{"compound": "Pt₅Rh₂Al₇", "space_group": "Cmmm, no. 65", "method": "BLYP", "remark": "doubtful: it includes the strain energy of another functional's geometry", "formation energy [eV per atom]": -0.9}
{"compound": "C₄H₆O₂", "space_group": "Fdd2, no. 43", "method": "HSE06+D3", "calculated band gap [eV]": 6.3}